Simulation summary

Task: estimate the HSE06+D3 result for KSbS2 (Pc, #7).
Answer: volume 26.2 Å3/atom

Q: What does DFT-r2SCAN give for LaCd3Bi3 (R3m)?
A: The volume is 33.8 Å3/atom.